* rhombohedral MgSnP (space group R-3m): PET-MAD-S 1.6 (machine-learned potential) min. optical phonon freq. at Γ (imag. as negative) 39.10 1/cm
* Cu3Au-type PdCu3, substitutional cobalt impurity at the palladium site, 1 in 8: HSEsol (remark: doubtful) total magnetization of the cell 2.015 μB
* tetragonal Fe3Pt2Ni3 (space group P4mm), neutral hydrogen interstitial, 32-atom cell, from the pure elements: r2SCAN+rVV10 (remark: doubtful: it includes the strain energy of another functional's geometry) defect formation energy 0.1 eV
* tetragonal Ti2FeIr2PdAl2 (space group P-4m2), substitutional indium impurity at the iridium site (8-fold site), 1 in 8: LDA (remark: doubtful: it includes the strain energy of another functional's geometry) substitution energy 3.4 eV
* orthorhombic ordered BaCu2Sn0.5Ge1.5 (space group C222): r2SCAN average DOS within approximately ±0.4 eV of the Fermi level 0.477 states/eV per atom
* Y2LuScO6 (space group P-6m2): MACE-MPA-0 (machine-learned potential) (remark: without LO-TO splitting) ω_max(Γ) 638 1/cm
* β-Nb2C (space group P-31m), B substituting for C (site 2 of 2), 1 in 9: r2SCAN+SOC substitution energy 1.0 eV
* hexagonal Ba5InAl5 (space group P-6m2), substitutional tin impurity at the aluminum site (4-fold site), 1 in 15: rev-vdW-DF2 average DOS within approximately ±0.4 eV of the Fermi level 0.628 states/eV per atom